When non-resonant production of the Y⁺/F⁻ ion pair by electron impact on gaseous YF is calculated with r2SCAN-D4//ωB97X-D3(BJ) (remark: not checked against measurements; a ground state's spin is unsure), the thermodynamic energy threshold E_thr at 0 K is 9.50 eV.
We ran detailed balance with unit sticking on optB88-vdW//rev-vdW-DF2 on I adatom on Si-terminated tetragonal MoSi₂(112) (remark: the same calculation in rev-vdW-DF2 missed its lab check on binding energies) and found that its base-10 logarithm of the desorption rate constant in s⁻¹ at 200 °C is -14.7, its base-10 logarithm of the desorption rate constant in s⁻¹ at 300 °C is -9.7 and its base-10 logarithm of the desorption rate constant in s⁻¹ at 400 °C is -6.2.
We ran HSE06 on r2SCAN geometries on SnO₂ (space group P42/mnm) with 3.12% of the Sn atoms replaced by Ti (8.6×10²⁰ cm⁻³) (periodically doped with neutral impurities, r2SCAN cell parameters from before doping, excluding SOC) (remark: not checked against measurements) and found that its mean energy of the second-lowest Ti d level in the conduction band (above the valence band edge) is 4.79 eV, its bottom of the second-lowest Ti d level in the conduction band (above the valence band edge) is 4.58 eV, its top of the second-lowest Ti d level in the conduction band (above the valence band edge) is 4.89 eV, its filling of the second-lowest Ti d level in the conduction band is 0.0 % and its share on Ti of the second-lowest Ti d level in the conduction band is 78 %.
We ran DFT-r2SCAN on a vacancy on the C sublattice in 4H-carborundum (4H polytype, charge 0, on the C site with 4 Si at 1.89 Å, atom: C with 4 Si at 1.89 to 1.98 Å, 3.0 Å from the defect) (remark: the vacancy's electrons may be shared out unevenly) and found that its net Bader charge on C in the ground state is -2.64 e and its defect-induced change in the Bader charge on carbon is 0.09 e.
We ran r2SCAN + Boltzmann transport (3- and 4-phonon and isotope scattering) on zinc-blende InAs (F-43m) (300 K, relaxation-time approximation) (remark: the host's gap nearly or wholly closes in this functional) and found that its MFP at the 10% point of the phonon thermal conductivity accumulation function is 26 nm, its MFP at the 50% point of the phonon thermal conductivity accumulation function is 370 nm and its MFP at the 90% point of the phonon thermal conductivity accumulation function is 2400 nm.
When gaseous CuF(OH) (name: fluoro(hydroxo)copper) is calculated with ωB97M-V//ωB97X-D3(BJ) (remark: not checked against measurements; the double hybrid and the other functionals disagree), the vertical electron affinity EA_v is 2.83 eV, the electron affinity E(optimized neutral) − E(optimized anion) is 2.96 eV and the VDE of the anion is 3.21 eV.
When an O atom (neighbours Zn at 1.98 Å (which has 4 O), Zn at 2.04 Å (3 O), Zn at 2.06 Å (4 O), Zn at 2.09 Å (4 O); 3.1 Å from the defect) at an O vacancy holding one H (charge 0; as H on metal; the missing O was bonded to 2 Ga and 1 Zn; nearest metals Ga at 1.9 Å, Ga at 2.0 Å, Ga at 2.5 Å, Zn at 2.5 Å and Zn at 3.1 Å) in amorphous Ga-Zn-O with Ga:Zn = 1:5 is calculated with LAK on r2SCAN geometries (remark: a learned potential made the glass; this form is never the stable one in HSE06), the atomic s spin population ρ_s in the PAW sphere is 0.011 electrons and the l = 1 projected spin population in the atom's PAW augmentation sphere is 0.135 electrons.
We ran RPBE on an Al-N3 dangling bond near the polar Al₀.₂₅Ga₀.₇₅N/Si₃N₄ interfaces (0.7 Å into the Al0.25Ga0.75N from interface 1, the metal face, (0001), of Al0.25Ga0.75N against Si3N4, total charge 0, reaction: among the atoms of Al-H + HF, a step that breaks Al-H and N-H and forms H-H) (remark: one path at one site in one model; not checked against measurements) and found that its ΔE = E_final − E_initial is -0.18 eV.
We ran optB88-vdW//rev-vdW-DF2 on Ru(dmbd)(CO)3 adsorbed on Ru(0001) precovered with 7.5 O per nm² (1.59 nm² cell, dmbd: 2,3-dimethylbutadiene) (remark: the same calculation in rev-vdW-DF2 missed its lab check on clean surfaces; an adsorbed state may be short-lived) and found that its ΔE_ads (negative for stable adsorption) is -2.32 eV.
We ran r2SCAN+rVV10 on a single F adatom on bare Si(100), with buckled dimers (p(2×2)) and found that its shortest distance to an Si atom at the most stable adsorption site is 1.61 Å, its adatom z coordinate at its ground-state site, with the clean surface's topmost atom at z = 0 is 1.20 Å, its Bader charge at the preferred adsorption site is -0.88 e and its magnitude of the Hirshfeld atomic spin population N↑ − N↓ of the adatom at the minimum-energy site is 0.00 Bohr magnetons.
We ran DFT-r2SCAN on Os on Si's site in α-quartz SiO2 (P3221) (net spin 0 μB at charge 0 and 1 μB at charge -1, in a metastable form at charge -1) (remark: the spin is unsure; a lower electronic state was found; the carrier changes its orbital on the way; a real capture probably passes through an excited state; such barriers missed their lab check, and real ones can be far lower) and found that its Marcus electron-capture barrier, q = 0 is 0.04 eV and its hole capture barrier from Marcus theory (initial charge state -1) is 0.96 eV.
We ran HSE06 ΔSCF on r2SCAN geometries on an In atom (with a share of the trapped electrons; neighbours O at 2.20, 2.25, 2.41 and 2.44 Å; nearest metal Zn at 2.67 Å; 2.06 Å from the defect) at an O vacancy holding one H (charge -1; as H on metal; the missing O was bonded to 2 In, 1 Ga and 1 Zn; nearest metals In at 2.1 Å, Ga at 2.1 Å, Zn at 2.2 Å, In at 2.3 Å and Zn at 3.3 Å) in amorphous InGaZnO4 (remark: not checked against measurements; a learned potential made the glass; it may ionize in a larger cell; metals trap two of the electrons, and in HSE06 such forms are almost never as stable as charge +1; without the cell's charged background, about 0.2 eV higher per unit of positive charge) and found that its In 3d core-level binding energy shift relative to the In average in the defect-free film is -0.67 eV.